Calculated properties

## tungsten disulfide, isolated sheet, bilayer, one layer rotated by 180°, S directly above W
PBE+D3(BJ) results
a: 3.156 angstrom
average nearest-neighbor distance: 2.409 angstrom
out-of-plane distance between the outermost atoms: 9.236 angstrom
centre-to-centre interlayer spacing: 6.084 angstrom

## wurtzite AlN (P63mc)
HSE06@PBE results
calculated bandgap: 5.5 eV
measured: band gap = 6.2 eV (wurtzite, 300 K, direct)

## Zr2GeSiO8 (Pm)
SevenNet-0 (machine-learned potential) results
average volume per atom: 11 Å³ per atom

## InGaSe2, sheet, two layers, turned 180°, Se over Ga
r2SCAN+D3(BJ) results
remark: doubtful
ionization potential: 5.6 eV